## beta-Si3N4 (space group P63/m), C on N's site next to Mg on Si's site
PBE0 results
remark: C_N–Mg_Si can rearrange into a lower defect
charge-state transition level (2+/+) referenced to the VBM: 0.66 eV
charge-state transition level (+/0) referenced to the VBM: 1.00 eV
charge-state transition level (0/-) referenced to the VBM: 1.98 eV
charge-state transition level (-/2-) referenced to the VBM: 3.09 eV
charge-state transition level (2-/3-) referenced to the VBM: 3.79 eV

## 4H-carborundum, Be_C center, 2a site (0, 0, 0.19), most favorable growth conditions for the defect
r2SCAN with HSE06 band edges results
remark: further charges may be stable
energy of defect formation with the Fermi level at the gap centre: 5.36 eV

## monoclinic CaAcAgTe3 (space group P21/m), N_Te center, Wyckoff position 2e at (0.57, 0.25, 0.34)
DD-RSH-CAM results
remark: further charges may be stable
charge-state transition level (+/-) referenced to the VBM: 0.49 eV
charge-state transition level (+/-) under the CBM: 1.20 eV

## rhombohedral Ca2RhCu3 (space group R-3m), isolated Co solute atom
r2SCAN results
remark: it replaces Cu
enthalpy of solution at saturation: 0.44 eV
misfit volume ΔV: 0.3 Å³ per solute atom
impurity magnetic moment: 1.8 μ_B

## Ti2Pt2AlSb (space group I-42d), (101) surface, ending in TiSb over Pt, from the bulk band edges
HSE06 results
CBM depth below vacuum: 3.27 eV

## tetragonal HgCdSe2 (101) (space group I-42d), outermost layer half a plane of Se, subsurface Hg, Se and Cd, from the bulk band edges
HSE06 results
ionisation energy: 6.23 eV

## Ca3AsCl3 (space group Pm-3m), interstitial H, in the growth that favours it most
r2SCAN+rVV10 with HSE06 band edges results
remark: further charges may be stable
energy of defect formation with the Fermi level at the gap centre: 1.83 eV

## cubic perovskite cesium tribromogermanate (221), outermost layer half a plane of GeBr2, subsurface CsBr, from the bulk band edges
r2SCAN+rVV10 results
ionisation energy: 4.22 eV

## HgCd2Te2Se (space group Cmc21), interstitial H, in the growth that favours it most
r2SCAN+rVV10 with HSE06 band edges results
energy of defect formation with the Fermi level at the gap centre: 1.29 eV

## bixbyite diindium trioxide, Ga_In–N_O center
HSE06 results
charge-state transition level (0/-) referenced to the VBM: 2.05 eV
charge-state transition level (0/-) under the CBM: 0.55 eV

## orthorhombic ScMg3Au2 (001) (space group Pmc21), outermost layer half a plane of Mg, subsurface Sc
r2SCAN results
vacuum work function: 3.24 eV

## monoclinic Cs2Mn(SO4)2·6H2O (010) (space group P21/c), outermost layer O, subsurface OH
r2SCAN+U results
surface energy σ: 0.31 J m-2

## trigonal GeSiO4 (0001) (space group P3121), outermost layer O, subsurface Si, from the bulk band edges
HSE06 results
ionisation energy: 9.93 eV

## orthorhombic CuGaTeSe (011) (space group I212121), outermost layer Cu, subsurface Te, from the bulk band edges
r2SCAN+rVV10 results
ionisation energy: 4.85 eV

## rhombohedral Ni4Al3Ge (11-20) (space group R3), outermost layer half a plane of Al, subsurface Al and NiGe and, on the other side, outermost layer half a plane of Al, subsurface NiAl
r2SCAN results
mean E_surf: 2.00 J m-2
average tensile surface stress (τ11 + τ22)/2: 2.6 N/m

## GeNTe (space group C2/m), (11-1) surface, ending in Te over Ge
r2SCAN+rVV10 results
surface energy σ: 0.25 J m-2

## monoclinic hafnium(IV) oxide, Ba_Hf–La_Hf center
HSE06 results
remark: the host may rearrange around Ba_Hf–La_Hf(-1)
charge-state transition level (-/3-) referenced to the VBM: 1.75 eV
charge-state transition level (-/3-) under the CBM: 3.94 eV

## tetragonal La3Ge6N11 (space group P4bm), V_Ge× center, 4c site (0.38, 0.88, 0.06), under Ge-rich conditions
r2SCAN results
total magnetic moment change ΔM: 0.0 μ_B

## tetragonal cadmium silicon diarsenide (112) (space group P-4m2), outermost layer As, subsurface CdSi
r2SCAN results
vertical relaxation of surface arsenic (negative towards the centre of the slab): 0.30 angstrom

## BiIn2Te4 (space group P4/nnc), (100) surface, ending in Te over Te and BiIn2, from the bulk band edges
HSE06 results
ionisation energy: 5.88 eV

## monoclinic Nd2HgO4 (311) (space group C2/m), outermost layer NdO, subsurface O
r2SCAN results
surface energy σ: 0.87 J m-2

## tetragonal MgVRhIr (100) (space group P4mm), outermost layer RhIr, subsurface MgV
r2SCAN results
vacuum work function: 4.21 eV

## orthorhombic LiZn(CO3)(OH) (space group Pmn21), Zn_Li center
HSE06 results
charge-state transition level (+/-) referenced to the VBM: 4.89 eV
charge-state transition level (+/-) under the CBM: 1.03 eV

## orthorhombic dirhodium trioxide (space group Pbcn), S_O center, Wyckoff position 8d at (0.15, 0.11, 0.39), chemical potential limit that minimizes the defect formation energy
r2SCAN with HSE06 band edges results
E_form at the VBM (q = 0): 1.13 eV